Simulation summary

formula  space group  case  theory  remark  result
bare W(110)  -  reacted H2S (split into S (on W) and 2 × H (on W)), coverage 0.88 per nm²  r²SCAN on r²SCAN+rVV10 geometries  other products may be lower  adsorbate-modified work function 4.87 eV
wurtzite GaN with 50% Lu on the cation sublattice  -  zero stress, one Ga24Lu24N48 special quasirandom structure (SQS)  r2SCAN meta-GGA  not checked against measurements  open-circuit LA velocity along c, vL^D 5.02 km/s
bare RuAl(110)  -  surface Ru atom (bonded to H, 6 Al and 4 Ru; level with the adsorbate-free surface's top heavy atom) beside reacted RuCp2 (split into C10H9Ru (on Al and Ru) and H (on Ru)), coverage 1.00 per nm²  r²SCAN ΔSCF on r²SCAN+rVV10 geometries  its lab check passed, but had no case like this; its calibration, in a metal, may not carry over; other products may be lower  Ru 3d5/2 BE (vs. EF, one-point calibration to experiment) 278.59 eV
a C vacancy near the interface of SiO2 on 4H-SiC(11-20)  -  5.3 Å into the 4H-SiC from interface 2, at a site bonded to 4 Si  HSE06 hybrid DFT  one site in one model; a metastable level; this method missed its lab check  defect level (0/-1) above EV of 4H-SiC 2.82 eV; (0/-1) level below EC of 4H-SiC 0.32 eV; Fermi level above the amorphous SiO2 VBM at which charge states 0 and -1 have equal formation energy 4.94 eV; Ec − E(0/-1), amorphous SiO2 2.53 eV; defect level (-1/-2) above EV of 4H-SiC 2.77 eV; (-1/-2) level below EC of 4H-SiC 0.36 eV
Zr2Ga3  Fdd2, #43  after r2SCAN structural relaxation, unit cell with c < a < b  r²SCAN + Boltzmann transport with a constant mean free path  not checked against measurements  transverse orbital magnetoresistance ratio averaged over three axes for field times mean free path of 100 T nm 1.2 %; transverse orbital magnetoresistance ratio averaged over three axes for field times mean free path of 1000 T nm 36 %; ordinary (orbital) longitudinal magnetoresistance averaged over three axes at a field–mean-free-path product of 100 T nm 0.46 %; ordinary (orbital) longitudinal magnetoresistance averaged over three axes at a field–mean-free-path product of 1000 T nm 13 %
Mn substituting for Sc at the Σ3 (112)[1-10] symmetric tilt grain boundary in L12 Al3Sc  -  one solute atom per 1.64 nm²  RPBE  not checked against measurements  lowest segregation energy, referenced to a substitutional site in bulk Al3Sc (negative values favour segregation) -0.80 eV
monoclinic ZrO2  -  Zr-site Mn (MnZr), most stable configuration of each charge state  HSE06 hybrid DFT  the supercell may bias an open shell's anisotropy; not checked against measurements  rate of change of formation energy with (001) in-plane biaxial tensile strain at charge 0 181 meV/%; slope of defect formation energy vs. axial tensile strain, uniaxial stress in the [100] direction, q = 0 33 meV/%
tetragonal (P42/nmc) HfO2 with Sc on 6.25% of the cation sites, compensating vacancies on 1.56% of the O sites and uncompensated vacancies on 1.56% of the O sites  -  stress-free, one quasi-random Hf30Sc2O62 cell  DFT (PBEsol)  the same calculation in r2SCAN+rVV10 missed its lab check; the tetragonal cell is distorted, and is tetragonal only on average  total energy difference with respect to the polar Pca2_1 polymorph 41.9 meV per formula unit
4H-SiC(11-20) with H on all other sites  -  reaction C2H4(g) → C2H4* (addition to dangling bonds; one C atom bonds to each site) at two top atoms that surface each other across a trough (bare Si and bare C), lateral cell area of 1.07 nm²  RPBE//r²SCAN+rVV10  not checked against measurements  energy change on going from the separated reactants to the product -2.61 eV
wurtzite Ga0.75Sc0.25N with 8.33% La on the cation sublattice  -  zero stress, one Ga32Sc12La4N48 special quasirandom structure (SQS), single-domain  DFT (PBEsol)  not checked against measurements  33 component of the piezoelectric stress tensor e 1.89 C/m2; 31 component of the piezoelectric stress tensor e -0.54 C/m2; 15 component of the piezoelectric stress tensor e -0.37 C/m2; e31,eff of a substrate-clamped thin film -1.51 C/m2
diamond (C)  -  substitutional Ni dopant (NiC), charge state -1, 3 unpaired electrons  PBEsol (partly with r²SCAN force constants) + T-matrix  not checked against measurements; leaves out scattering by the defect's spin or reorientation; from a small supercell, whose images affect the defect strongly  frequency of resonant phonon scattering 7.7 THz
Nb:ZrO2, monoclinic P21/c, with Nb on 12.5% and compensating vacancies on 3.12% of the cation sites  -  zero stress, one Zr27Nb4O64 special quasirandom structure (SQS)  r2SCAN meta-GGA  not checked against measurements  smallest of the three pseudocubic lattice parameters 5.131 angstrom; median of the three pseudocubic lattice parameters 5.214 angstrom; longest cell edge in the pseudocubic setting 5.302 angstrom